Simulation summary

Crystal  Case  Method  Remark  Result
silanol-terminated SiO₂(101) in the α-cristobalite structure, αOH = 4.9 OH/nm² (single silanols only)  reaction O-Hf(C5H5)(NMe2)2* + H → O-Hf(C5H5)(NMe2)* + HNMe2 (ligand's removal by a hydrogen atom; following O-H* + HfCp(NMe2)3 → O-Hf(C5H5)(NMe2)2* + HNMe2; the grafted Hf is bonded to one O of the surface), 1.63 nm² cell  RPBE//r²SCAN+rVV10  not checked against measurements  apparent barrier referenced to separated reactants -0.14 eV
bare Cu(111)  reaction HfCl4 → HfCl3* + Cl* at a full inhibitor layer of butylphosphonic acid (bound by BuPO3H2 → PC4H10O3* + ½ H2; 5.4 per nm²), 1.48 nm² cell  r²SCAN+rVV10  not checked against measurements; the inhibitors move aside, over an unknown barrier; the top may be a constrained point on the way into the layer  transition-state energy referenced to the reactants at infinite separation 2.53 eV; inhibitor-induced shift in transition-state energy (inhibited minus uninhibited surface, each at its best site) 3.64 eV
clean W(110)  reaction [S]* + HfCp2Cl2 → Cl* + [S]Hf(C5H5)2Cl* (HfCp2Cl2 = dichlorobis(cyclopentadienyl)hafnium) at a full inhibitor layer of butanethiol (bound by BuSH → C4H9* + S* + ½ H2; 2.7 per nm²), 1.48 nm² cell  optB88-vdW//r²SCAN+rVV10  not checked against measurements; from a constrained structure, not a true saddle  transition-state energy referenced to the reactants at infinite separation 0.05 eV; surface reaction barrier starting from the adsorbed state 1.09 eV
amorphous Si₃N₄ with surface densities of 4.3 NH₂ and 4.3 NH per nm²  reaction RuO4 → RuO4* (in which the surface's Si-N bond parts) at a full inhibitor layer of octylphosphonic acid (bound by OctPO3H2 + NH2* → PC8H18O3* + NH3; 4.3 per nm²), less one molecule per cell,, 1.16 nm² cell  HSE06-D3(BJ)//r²SCAN+rVV10  not checked against measurements; a structure isn't fully relaxed; from a constrained structure, not a true saddle; its edge-sharing tetrahedra may be unusually reactive; its electronic state is in doubt; one patch of a glass that a learned potential made; other bonds change too; the reference layer relaxed to a lower form; the slab has a lower form  transition-state energy referenced to the reactants at infinite separation 4.88 eV; surface reaction barrier starting from the adsorbed state 5.25 eV; inhibitor-induced shift in transition-state energy (inhibited minus uninhibited surface, each at its best site) 4.33 eV
a-TiO₂ (4.1 OH/nm²)  reaction O-H* + MoCl5 → O-MoCl4* + HCl at a full inhibitor layer of aniline (bound by aniline + OH* → C6H6N* + H2O; 2.7 per nm²), 1.46 nm² cell  HSE06-D3(BJ)//r²SCAN+rVV10  not checked against measurements; from a constrained structure, not a true saddle; one patch of a glass that a learned potential made; the products lie above the transition state  transition-state energy referenced to the reactants at infinite separation -0.83 eV; inhibitor-induced shift in transition-state energy (inhibited minus uninhibited surface, each at its best site) 0.29 eV
bare Mo(110)  reaction MoCl5 → MoCl4* + Cl* at a full inhibitor layer of HCOOH (bound by HCOOH → CHO2* + ½ H2; 7.2 per nm²), 1.54 nm² cell  r²SCAN+rVV10  not checked against measurements; the inhibitors move aside, over an unknown barrier  transition-state energy referenced to the reactants at infinite separation 0.20 eV; final-state energy with products adsorbed, relative to reactants at infinite separation 0.08 eV
clean Ru(0001)  reaction Hf(MeCp)2Me(OMe) → C14H19HfO* + H* (by C-H scission; Hf(MeCp)2Me(OMe) = methoxo(methyl)bis(methylcyclopentadienyl)hafnium) at a full inhibitor layer of ethanol (bound by EtOH → C2H5O* + ½ H2; 5.7 per nm²), less one molecule per cell,, 1.57 nm² cell  r²SCAN+rVV10  not checked against measurements; an unconfirmed saddle; the inhibitors move aside, over an unknown barrier  transition-state energy referenced to the reactants at infinite separation 0.09 eV; surface reaction barrier starting from the adsorbed state 0.79 eV; inhibitor-induced shift in transition-state energy (inhibited minus uninhibited surface, each at its best site) 2.41 eV
F-doped silicon oxide (SiOF) with 7 at.% F (amorphous Si₃₆F₈O₆₈ model)  reaction Si-F + NH3 → Si-NH2 + HF of one molecule with one Si-F bond, at one 1.58 Å bond picked as typical, with the attacked Si bonded to F at 1.58, O at 1.60, O at 1.61 and O at 1.61 Å, and the leaving F to 1 Si  PBE0-D3(BJ) on r²SCAN+rVV10 geometries  barely checked against measurements; the glass is a bond-switching model; probably about 0.2 eV too low, to judge by coupled cluster on molecules  relative TS energy ΔETS (w.r.t. the gas-phase reactant and guest-free glass) 0.90 eV; E_act with respect to the molecule's most favorable state next to the bond 1.23 eV
amorphous HfO2 with 6.7 OH per nm²  reaction O-H* + HfCp(NMe2)3 → O-Hf(C5H5)(NMe2)2* + HNMe2 (HfCp(NMe2)3 = (cyclopentadienyl)tris(dimethylamido)hafnium) at a full inhibitor layer of 3-hexyne (bound by hexyne + H* → C6H11*; 2.5 per nm²), 1.19 nm² cell  rev-vdW-DF2//r²SCAN+rVV10  not checked against measurements; a surface atom is drawn up, over an unknown barrier; an unconfirmed saddle; one patch of a glass that a learned potential made  transition-state energy referenced to the reactants at infinite separation 1.54 eV; surface reaction barrier starting from the adsorbed state 2.23 eV; inhibitor-induced shift in transition-state energy (inhibited minus uninhibited surface, each at its best site) 2.94 eV
amorphous SiBCN containing 8 atomic percent hydrogen (modeled as Si₂₈B₂₄N₅₄C₈H₁₀)  reaction B-N + HF → B-F + H-N of one molecule with one B-N bond, at one 1.45 Å bond picked for a low transition state and for a low product, with the attacked B bonded to 3 N, and the leaving N to 1 H and 2 B at angles of 104° and 118° to the bond  r²SCAN+rVV10  barely checked against measurements; the glass is a bond-switching model; this glass's gap and easiest reactions may be those of defects; probably about 0.2 eV too low, to judge by coupled cluster on molecules; the highest of 2 saddles; the attacked bond doesn't fully break  relative TS energy ΔETS (w.r.t. the gas-phase reactant and guest-free glass) -0.62 eV; E_act with respect to the molecule's most favorable state next to the bond 0.14 eV
organosilica glass (SiCOH) with Si:CH3 = 3:2 (model composition Si₂₇C₁₈O₄₅H₅₄)  reaction Si-O + HCl → Si-Cl + H-O of one molecule with one Si-O bond, at one 1.62 Å bond picked as typical, with the attacked Si bonded to 3 O and 1 C, and the leaving O to 2 Si at an angle of 150° to the bond  rev-vdW-DF2 on r²SCAN+rVV10 geometries  barely checked against measurements; the glass is a bond-switching model; probably about 0.2 eV too low, to judge by coupled cluster on molecules  relative TS energy ΔETS (w.r.t. the gas-phase reactant and guest-free glass) 1.25 eV; E_act with respect to the molecule's most favorable state next to the bond 1.61 eV
clean TiN(100) surface  reaction [C5H7O2]* + MoCl5 → Cl* + [C5H7O2]MoCl4* at a full inhibitor layer of acetylacetone (enol) (bound by Hacac → C5H7O2* + ½ H2; 3.4 per nm²), 1.78 nm² cell  optB88-vdW//r²SCAN+rVV10  not checked against measurements; from a constrained structure, not a true saddle  transition-state energy referenced to the reactants at infinite separation 0.23 eV
amorphous Si₂N₂O (1.7 NH₂/nm², 3.4 OH/nm², 3.4 NH/nm²)  reaction O-H* + Ru(tmm)(CO)3 → O-Ru(CO)3(tmm·H)* (Ru(tmm)(CO)3 = tricarbonyl(trimethylenemethane)ruthenium) at a full inhibitor layer of (dimethylamino)trimethylsilane (bound by SiMe3(NMe2) + H* → SiC3H9* + C2H7N; 2.5 per nm²), less one molecule per cell,, 1.18 nm² cell  HSE06-D3(BJ)//r²SCAN+rVV10  not checked against measurements; its edge-sharing tetrahedra may be unusually reactive; one patch of a glass that a learned potential made; the slab has a lower form  transition-state energy referenced to the reactants at infinite separation 1.73 eV; surface reaction barrier starting from the adsorbed state 2.37 eV; inhibitor-induced shift in transition-state energy (inhibited minus uninhibited surface, each at its best site) 1.37 eV; final-state energy with products adsorbed, relative to reactants at infinite separation 0.59 eV
hydroxylated ZrO₂(-111) in the monoclinic phase, with 4.5 bridging OH/nm²  reaction HfI4 → HfI3* + I*, 1.33 nm² cell  optB88-vdW//r²SCAN+rVV10  r2SCAN+rVV10 missed its lab check on barriers  transition-state energy referenced to the reactants at infinite separation -2.56 eV
hydrogenated amorphous silicon carbide (a-SiC:H, 42 at.% H, Si₄₀C₄₄H₆₀ cell)  reaction Si-H + H2O → Si-OH + H2 of one molecule with one Si-H bond, at one 1.48 Å bond picked as typical, with the attacked Si bonded to H at 1.48, C at 1.87, C at 1.89 and C at 1.90 Å, and the leaving H to 1 Si  PBE0-D3(BJ) on r²SCAN+rVV10 geometries  barely checked against measurements; the glass is a bond-switching model; other bonds change too; probably about 0.2 eV too low, to judge by coupled cluster on molecules  relative TS energy ΔETS (w.r.t. the gas-phase reactant and guest-free glass) 2.40 eV; E_act with respect to the molecule's most favorable state next to the bond 2.70 eV
amorphous Al2O3 with 7.2 OH per nm²  reaction butanal → C4H7O* + H* (as an enolate), 1.11 nm² cell  r²SCAN+rVV10  this method missed its lab check on barriers; one patch of a glass that a learned potential made; the slab has a lower form  transition-state energy referenced to the reactants at infinite separation -0.22 eV
disordered RuO₂ layer on Ru(0001), with 3.8 OH per nm² (a model of ruthenium's native oxide)  reaction O-[C3H9Si]* + MoCl5 → O-MoCl4* + [C3H9Si]Cl at a full inhibitor layer of (dimethylamino)trimethylsilane (bound by SiMe3(NMe2) + H* → SiC3H9* + C2H7N; 2.5 per nm²), 1.57 nm² cell  optB88-vdW//r²SCAN+rVV10  not checked against measurements; from a constrained structure, not a true saddle; its electronic state is in doubt; one patch of a glass that a learned potential made; other bonds change too  transition-state energy referenced to the reactants at infinite separation 1.29 eV; surface reaction barrier starting from the adsorbed state 2.10 eV
a-Ta₂O₅ (4.7 OH/nm²)  reaction O-H* + MoO2Cl2 → O-MoOCl2(OH)* at a full inhibitor layer of trimethoxy(propyl)silane (bound by Si(nPr)(OMe)3 + H* → SiC5H13O2* + CH4O; 1.6 per nm²), 1.27 nm² cell  HSE06-D3(BJ)//r²SCAN+rVV10  not checked against measurements; one patch of a glass that a learned potential made; the slab has a lower form  transition-state energy referenced to the reactants at infinite separation 0.29 eV; surface reaction barrier starting from the adsorbed state 1.38 eV; inhibitor-induced shift in transition-state energy (inhibited minus uninhibited surface, each at its best site) 2.03 eV; final-state energy with products adsorbed, relative to reactants at infinite separation -1.12 eV
Cu2O(100) with 5.6 bridging OH per nm² (a model of copper's native oxide)  reaction [C2H5O]* + HfCl4 → Cl* + [C2H5O]HfCl3 at a full inhibitor layer of ethanol (bound by EtOH + OH* → C2H5O* + H2O; 5.6 per nm²), less one molecule per cell,, 1.43 nm² cell  rev-vdW-DF2//r²SCAN+rVV10  not checked against measurements; from a constrained structure, not a true saddle  transition-state energy referenced to the reactants at infinite separation 0.16 eV; surface reaction barrier starting from the adsorbed state 0.81 eV
hydrogenated a-Si containing 10 atomic percent hydrogen (represented by H₁₂Si₁₀₈)  reaction Si-Si + NH3 → Si-NH2 + H-Si of one molecule with one Si-Si bond, at one 2.48 Å bond picked for a low transition state, with the attacked Si bonded to 1 H and 3 Si, and the leaving Si to 4 Si at angles of 101°, 118° and 126° to the bond  PBE0-D3(BJ) on r²SCAN+rVV10 geometries  barely checked against measurements; a learned potential made the glass; some cells of the glass have a lower form; probably about 0.2 eV too low, to judge by coupled cluster on molecules; the highest of 2 saddles  relative TS energy ΔETS (w.r.t. the gas-phase reactant and guest-free glass) 0.23 eV
organosilicate glass (SiCOH) with one methyl group to three Si (modelled as Si30C10O55H30)  reaction Si-O + HF → Si-F + H-O of one molecule with one Si-O bond, mean over 3 typical bonds  rev-vdW-DF2 on r²SCAN+rVV10 geometries  barely checked against measurements; the glass is a bond-switching model; probably about 0.2 eV too low, to judge by coupled cluster on molecules; at some sites a higher saddle may lie on the way  relative TS energy ΔETS (w.r.t. the gas-phase reactant and guest-free glass) 0.98 eV; E_act with respect to the molecule's most favorable state next to the bond 1.38 eV